Computed values

crystal & system & theory & remark & ¹³⁹La Fermi contact hyperfine coupling [MHz] & anisotropic ¹³⁹La hyperfine coupling constant b (A∥ = a + 2b) [MHz] \\
\hline
A-La2O3 & substitutional copper impurity at the lanthanum site (Cu(La)), charge +2, spin 1, about C1 symmetry, nucleus: La with 7 O at 2.29 to 2.69 Å, 2.67 Å from the atom with the most spin & hybrid DFT (HSE06) & a lower, rearranged state exists; the isotropic part lacks core polarization & -3.98 & 16.0 \\